Calculated properties

## Br2 I1 Na1 (space group P6₃/mmc), (11-20) face, film 6.9 angstroms in thickness
r2SCAN+D3(BJ) results
E_vac − E_VBM: 6.05 eV

## F6 Li1 Rb1 Sn1 (space group P312), neutral V_F, 27-atom host supercell, chemical potentials taken from the elemental phases
r2SCAN+D3(BJ)-ATM results
defect formation energy: 5.00 eV

## Pd5Bi2 (space group P-1), neutral Pd vacancy (site 3 of 4), 28-atom cell
DFT (r2SCAN) results
mean outward displacement of first-shell atoms from the defect site: -0.020 Å
maximum displacement of a host atom from its unrelaxed position: 0.059 Å

## Mo5 Nb1 (space group C2/m), (010) face, film 8.9 angstroms in thickness
DFT (r2SCAN) results
E_surf: 2.93 J/m²

## Nb1 Ru4 Ti3 (space group P4/mmm), neutral Bᵢ, 32 atoms per supercell
DFT (r2SCAN) results
mean density of states in a window of roughly ±0.4 eV centred on E_F: 0.366 states/eV per atom

## Pb3 Y1 (space group Pm-3m)
DFT (r2SCAN) results
Poisson's ratio (Voigt–Reuss–Hill average): 0.402

## B2 TiCo
DFT (PBEsol) results
mean density of states in a window of roughly ±0.4 eV centred on E_F: 1.133 states/eV per atom
degree of spin polarisation around E_F: 11.89 %
maximum local spin moment: 0.768 Bohr magnetons

## Al2 As1 In1 P2 (space group P6₃mc)
hybrid DFT (HSE06) results
formation energy: -0.53 eV per atom